With DFT (r2SCAN), we obtain for a freestanding [100]-oriented nanowire, 0.82 nm in diameter, of cubic PtAl2 (platinum dialuminide) [Fm-3m] (18-atom Al12Pt6 repeat unit, axial transport at 300 K, atomic-sphere projection) a share of the ballistic conductance (on the undercoordinated atoms) of 83.0 %. Calculations on a freestanding 1.28 nm thick membrane with (100) surface orientation, made of orthorhombic NiSi (nickel monosilicide) [Pnma] (20 atomic layers, Si termination top and bottom, bulk-truncated d12(Si–Ni) = 0.87 Å, ordered H adatoms (5.4 nm⁻²) on the top face only, 300 K, I ∥ [010], site-projected within atomic spheres) with DFT (r2SCAN) yield a share of the ballistic conductance (layer 12 from the top, Si) of 1.6 %, a share of the ballistic conductance (layer 13 from the top, Si) of 1.8 %, a share of the ballistic conductance (layer 14 from the top, Ni) of 7.9 %, a share of the ballistic conductance (layer 15 from the top, Ni) of 7.4 %, a share of the ballistic conductance (layer 16 from the top, Si) of 2.0 % and a share of the ballistic conductance (layer 17 from the top, Si) of 1.9 %. With DFT (r2SCAN), we obtain for a freestanding 2.94 nm thick membrane with (110) surface orientation, made of tetragonal MoSi2 (moly disilicide) [I4/mmm] (13-atomic-layer slab, ordered F adsorption on the top side at 5.6 × 10¹⁴ atoms/cm², conduction along [1-1-1] at 300 K, site-projected within atomic spheres) a share of the ballistic conductance (layer 6 from the top, Mo/Si) of 3.7 %, a share of the ballistic conductance (layer 7 from the top, Mo/Si) of 3.5 %, a share of the ballistic conductance (layer 8 from the top, Mo/Si) of 3.6 %, a share of the ballistic conductance (layer 9 from the top, Mo/Si) of 4.0 %, a share of the ballistic conductance (layer 10 from the top, Mo/Si) of 4.4 % and a share of the ballistic conductance (layer 11 from the top, Mo/Si) of 4.9 %. With DFT (r2SCAN), we obtain for a freestanding 2.95 nm thick membrane with (10-11) surface orientation, made of hexagonal Re (rhenium) [P63/mmc] (N = 28 atomic layers, both surfaces ending in Re, truncated 0.35 Å above the next plane, T = 300 K, J ∥ [1-210], atomic-sphere-projected weights) a share of the ballistic conductance (layer 7 from the top) of 3.2 %, a share of the ballistic conductance (layer 8 from the top) of 3.0 %, a share of the ballistic conductance (layer 9 from the top) of 3.3 %, a share of the ballistic conductance (layer 10 from the top) of 3.4 %, a share of the ballistic conductance (layer 11 from the top) of 3.2 % and a share of the ballistic conductance (layer 12 from the top) of 3.2 %.